Simulation summary

Compound, Case, Method, Remark, Result
"protolysis of Rh(C4H6)Cp with HCl in the gas phase, yielding Rh(CH2CHCHCH2)Cl + CpH", -, PW6B95-D3(BJ)//ωB97X-D3(BJ), the same calculation in ωB97M-V missed its lab check on transition metals' reaction enthalpies, reaction enthalpy at 298 K 96.1 kJ/mol
clean m-ZrO2(-111), "Cl atom (bonded to Mo, and to Zr of the surface; Cl-Mo 2.70 Å, Cl-surface Zr 2.56 Å) of intact adsorbed MoOCl4, coverage = 0.75/nm2", HSE06 ΔSCF on r2SCAN+rVV10 geometries, "its lab check passed, but had no case like this; partly dissociated, with a bond stretched by over 18%", "core-level Cl 2p3/2 binding energy (from the vacuum level of the adsorbate-free surface, calibrated to one measured line) 203.30 eV"